Calculated properties

Crystal, System, Method, Remark, Result
the reaction CH3C(CH)CHC(CH2)CH3* + O* → CH3C(CH)CHC(CH)CH3* + OH* on Ru(10-15), -, harmonic transition-state theory on rev-vdW-DF2, this method missed its lab check on barriers, "log10(kf/s⁻¹) at 200 °C, per site at unit coverages -2.2; log10(kf/s⁻¹) at 300 °C, per site at unit coverages 0.5; log10(kf/s⁻¹) at 400 °C, per site at unit coverages 2.3; log10(k_rev/s⁻¹) at 300 °C, per site at unit coverages 1.1"
decomposition of surface-bound HCO to surface-bound CH and oxygen adatom on Ir(111), -, harmonic transition-state theory on RPBE//rev-vdW-DF2, -, "log10 k_fwd (s⁻¹) at 200 °C -3.2; log10 k_fwd (s⁻¹) at 300 °C -0.4; log10 k_fwd (s⁻¹) at 400 °C 1.6; log10(k_rev/s⁻¹) at 300 °C, per site at unit coverages -1.4"
surface reaction BH3_ads → BH2_ads + H_ads on Rh(111) with 4.0 × 10¹⁴ cm⁻² of preadsorbed Cl, slab area 1.01 × 10⁻¹⁴ cm² per cell, harmonic transition-state theory on optB88-vdW//rev-vdW-DF2, the same calculation in rev-vdW-DF2 missed its lab check on clean surfaces' barriers, "log10 k_fwd (s⁻¹) at 200 °C 12.5; log10 k_fwd (s⁻¹) at 300 °C 12.7; log10 k_fwd (s⁻¹) at 400 °C 12.9; log10(k_rev/s⁻¹) at 300 °C, per site at unit coverages 12.3"
SiHOH* → OH* + SiH* on the Si-terminated (10-11) surface of hexagonal MoSi2, -, harmonic transition-state theory on r²SCAN+rVV10//rev-vdW-DF2, the same calculation in rev-vdW-DF2 missed its lab check on barriers, "log10 k_fwd (s⁻¹) at 200 °C 10.6; log10 k_fwd (s⁻¹) at 300 °C 11.0; log10 k_fwd (s⁻¹) at 400 °C 11.3; log10(k_rev/s⁻¹) at 300 °C, per site at unit coverages 7.8"
splitting of surface-bound MoO into adsorbed molybdenum and oxygen atoms on Si-terminated Mo3Si(110), -, harmonic transition-state theory on RPBE//rev-vdW-DF2, the saddle has no imaginary mode on a rigid slab, "log10 k_fwd (s⁻¹) at 200 °C 2.3; log10 k_fwd (s⁻¹) at 300 °C 4.2; log10 k_fwd (s⁻¹) at 400 °C 5.5; log10(k_rev/s⁻¹) at 300 °C, per site at unit coverages 10.4"
the reaction cyclo[C(CH3)CH2CH2CH2CH2CH]* → cyclo[C(CH3)CH2CH2CH2CHCH]* + H* on Mo(110), -, harmonic transition-state theory on optB88-vdW//rev-vdW-DF2, the same calculation in rev-vdW-DF2 missed its lab check on barriers, "log10 k_fwd (s⁻¹) at 200 °C 12.3; log10 k_fwd (s⁻¹) at 300 °C 12.5; log10 k_fwd (s⁻¹) at 400 °C 12.6; log10(k_rev/s⁻¹) at 300 °C, per site at unit coverages 6.9; reactive sticking coefficient at 300 °C (log10) 0.0"
splitting of chemisorbed SiCl2N(CH3)2 into adsorbed SiClN(CH3)2 and a chlorine adatom on Si-terminated NbSi2(10-12), -, harmonic transition-state theory on RPBE//rev-vdW-DF2, -, "log10 k_fwd (s⁻¹) at 200 °C 6.4; log10 k_fwd (s⁻¹) at 300 °C 7.5; log10 k_fwd (s⁻¹) at 400 °C 8.3; log10(k_rev/s⁻¹) at 300 °C, per site at unit coverages 6.0"
the reaction BC* → B* + C* on Si-terminated IrSi(011) (axes b < a < c), -, harmonic transition-state theory on rev-vdW-DF2, this method missed its lab check on barriers; the surface itself rearranges, log10 k_fwd (s⁻¹) at 200 °C -3.3; log10 k_fwd (s⁻¹) at 300 °C -0.4; log10 k_fwd (s⁻¹) at 400 °C 1.6
Si2H6* → SiH3SiH2* + H* on Si-terminated C54-TiSi2(111) with 10.3 Cl/nm² preadsorbed, slab area 1.36 × 10⁻¹⁴ cm² per cell, harmonic transition-state theory on r²SCAN+rVV10//rev-vdW-DF2, "the same calculation in rev-vdW-DF2 missed its lab check on clean surfaces' barriers; the surface itself rearranges; the layer rearranges into a lower form than its reference; an adsorbed state may be short-lived; it may split as it lands; the layer has a lower arrangement that the search missed; the barrier may be too high, as the path starts above the reactants' lowest state; counts from the reactant's rearranged layer; the top may be too high, as its layer is in a higher form than the reactant's; may include a further rebuilding of the surface", log10 k_fwd (s⁻¹) at 200 °C -5.4; log10 k_fwd (s⁻¹) at 300 °C -2.5; log10 k_fwd (s⁻¹) at 400 °C -0.4
elementary step CH3C(CH3)NCCH2* → CH3C(CH3)NC* + CH2* on NiSi(111) with mixed Ni/Si termination, -, harmonic transition-state theory on r²SCAN+rVV10//rev-vdW-DF2, the same calculation in rev-vdW-DF2 missed its lab check on barriers, "log10 k_fwd (s⁻¹) at 200 °C 5.7; log10 k_fwd (s⁻¹) at 300 °C 7.0; log10 k_fwd (s⁻¹) at 400 °C 7.9; log10(k_rev/s⁻¹) at 300 °C, per site at unit coverages 2.8"
*AlFI3 → *AlI3 + *F on the Al/Rh-terminated RhAl(110) facet, -, harmonic transition-state theory on RPBE//rev-vdW-DF2, "an adsorbate has partly split; only an estimate, as no saddle converged; further bonds break past the saddle", log10 k_fwd (s⁻¹) at 200 °C -0.9; log10 k_fwd (s⁻¹) at 300 °C 1.5; log10 k_fwd (s⁻¹) at 400 °C 3.2
splitting of chemisorbed SiH3Br into adsorbed SiH3 and a bromine adatom on Si-terminated Mo5Si3(110), -, harmonic transition-state theory on RPBE//rev-vdW-DF2, "the barrier may be too low, as DFT didn't follow the whole path; it probably has a faster way to split", "log10 k_fwd (s⁻¹) at 200 °C 5.3; log10 k_fwd (s⁻¹) at 300 °C 6.6; log10 k_fwd (s⁻¹) at 400 °C 7.5; log10(k_rev/s⁻¹) at 300 °C, per site at unit coverages -0.9; reactive sticking coefficient at 300 °C (log10) -5.4"
the reaction AlH(CH3)Br* → AlH(CH3)* + Br* on Al-terminated γ-TiAl(110), -, harmonic transition-state theory on r²SCAN+rVV10//rev-vdW-DF2, the same calculation in rev-vdW-DF2 missed its lab check on barriers; the slab's lower magnetic state isn't used, "log10 k_fwd (s⁻¹) at 200 °C 10.7; log10 k_fwd (s⁻¹) at 300 °C 11.1; log10 k_fwd (s⁻¹) at 400 °C 11.3; log10(k_rev/s⁻¹) at 300 °C, per site at unit coverages 11.9; reactive sticking coefficient at 300 °C (log10) 0.0"
CH2OH(a) → CH2(a) + OH(a) on the copper (111) surface, -, harmonic transition-state theory on optB88-vdW//rev-vdW-DF2, the same calculation in rev-vdW-DF2 missed its lab check on barriers, "log10 k_fwd (s⁻¹) at 200 °C 3.9; log10 k_fwd (s⁻¹) at 300 °C 5.6; log10 k_fwd (s⁻¹) at 400 °C 6.7; log10(k_rev/s⁻¹) at 300 °C, per site at unit coverages 3.6"
splitting of surface-bound BN into adsorbed boron and nitrogen atoms on Al-terminated RuAl(100), -, harmonic transition-state theory on r²SCAN+rVV10//rev-vdW-DF2, the same calculation in rev-vdW-DF2 missed its lab check on barriers, "log10 k_fwd (s⁻¹) at 200 °C -13.1; log10 k_fwd (s⁻¹) at 300 °C -8.6; log10 k_fwd (s⁻¹) at 400 °C -5.5; log10(k_rev/s⁻¹) at 300 °C, per site at unit coverages 6.5"
reaction AlCpCl* → AlCl* + (Cp)* on Al/Ir-terminated IrAl(110), -, harmonic transition-state theory on rev-vdW-DF2, this method missed its lab check on barriers, "log10 k_fwd (s⁻¹) at 200 °C 8.7; log10 k_fwd (s⁻¹) at 300 °C 9.6; log10 k_fwd (s⁻¹) at 400 °C 10.2; log10(k_rev/s⁻¹) at 300 °C, per site at unit coverages 10.6"
reaction cyclo[C(CCH2)CCHCHCH]* → cyclo[CCCHCHCH]* + CH2C* on Si-terminated NiSi2(111), -, harmonic transition-state theory on r²SCAN+rVV10//rev-vdW-DF2, the same calculation in rev-vdW-DF2 missed its lab check on barriers, "log10 k_fwd (s⁻¹) at 200 °C -4.1; log10 k_fwd (s⁻¹) at 300 °C -1.1; log10 k_fwd (s⁻¹) at 400 °C 1.0; log10(k_rev/s⁻¹) at 300 °C, per site at unit coverages 4.1"
the reaction Ti(C2H5)(CH3)Cl2* + H* → Ti(CH3)Cl2* + C2H6* on Al-terminated Al3Ti(110), -, harmonic transition-state theory on rev-vdW-DF2, this method missed its lab check on barriers, "log10(kf/s⁻¹) at 200 °C, per site at unit coverages 4.4; log10(kf/s⁻¹) at 300 °C, per site at unit coverages 6.0; log10(kf/s⁻¹) at 400 °C, per site at unit coverages 7.1; log10(k_rev/s⁻¹) at 300 °C, per site at unit coverages 1.7"
reaction CHC* → CH* + C* on Al/Sc-terminated Al3Sc(111) precovered with 13.8 N per nm², slab area 1.16 × 10⁻¹⁴ cm² per cell, harmonic transition-state theory on r²SCAN+rVV10//rev-vdW-DF2, "the same calculation in rev-vdW-DF2 missed its lab check on clean surfaces' barriers; the surface itself rearranges; the layer rearranges into a lower form than its reference; the layer has a lower arrangement that the search missed; the barrier may be too high, as the path starts above the reactants' lowest state; counts from the reactant's rearranged layer; the top may be too high, as its layer is in a higher form than the reactant's; the layer is metastable", log10 k_fwd (s⁻¹) at 200 °C -19.6; log10 k_fwd (s⁻¹) at 300 °C -14.1; log10 k_fwd (s⁻¹) at 400 °C -10.2
elementary step Al(CH3)F* → AlF* + CH3* on CoAl(110) with mixed Al/Co termination, -, harmonic transition-state theory on optB88-vdW//rev-vdW-DF2, the same calculation in rev-vdW-DF2 missed its lab check on barriers, "log10 k_fwd (s⁻¹) at 200 °C 8.2; log10 k_fwd (s⁻¹) at 300 °C 8.8; log10 k_fwd (s⁻¹) at 400 °C 9.2; log10(k_rev/s⁻¹) at 300 °C, per site at unit coverages 8.2"
Al(CH3)2Cl* dissociation to Al(CH3)Cl* and CH3* on the Al-terminated θ-CuAl2(001) surface at an acac precoverage of 2.2 nm⁻², "1.83 nm² cell, acac: acetylacetonate", harmonic transition-state theory on RPBE//rev-vdW-DF2, "the surface itself rearranges; the layer has a lower arrangement that the search missed; may be too fast, as any rise to the separated fragments isn't counted; the reactant is unbound in this method, so this means little", log10 k_fwd (s⁻¹) at 200 °C -0.3; log10 k_fwd (s⁻¹) at 300 °C 1.9; log10 k_fwd (s⁻¹) at 400 °C 3.4
the reaction cyclo[CH2CH2CH2CH2CH2CH]* → cyclo[CH2CH2CH2CH2CHCH]* + H* on N/Ti-terminated TiN(100), -, harmonic transition-state theory on rev-vdW-DF2, this method missed its lab check on barriers, "log10 k_fwd (s⁻¹) at 200 °C 2.6; log10 k_fwd (s⁻¹) at 300 °C 4.4; log10 k_fwd (s⁻¹) at 400 °C 5.8; log10(k_rev/s⁻¹) at 300 °C, per site at unit coverages 8.0"
CCH2OH(a) → CH2C(a) + OH(a) on the cobalt (0001) surface, -, harmonic transition-state theory on optB88-vdW//rev-vdW-DF2, the same calculation in rev-vdW-DF2 missed its lab check on barriers, "log10 k_fwd (s⁻¹) at 200 °C 6.4; log10 k_fwd (s⁻¹) at 300 °C 7.4; log10 k_fwd (s⁻¹) at 400 °C 8.2; log10(k_rev/s⁻¹) at 300 °C, per site at unit coverages 0.5"
reaction Mo(N(CH3)2)2(NH2)* → Mo(N(CH3)2)(NH2)* + N(CH3)2* on Mo/N-terminated β-Mo2N(001), -, harmonic transition-state theory on optB88-vdW//rev-vdW-DF2, the same calculation in rev-vdW-DF2 missed its lab check on barriers, "log10 k_fwd (s⁻¹) at 200 °C 5.2; log10 k_fwd (s⁻¹) at 300 °C 6.2; log10 k_fwd (s⁻¹) at 400 °C 6.9; log10(k_rev/s⁻¹) at 300 °C, per site at unit coverages 6.1"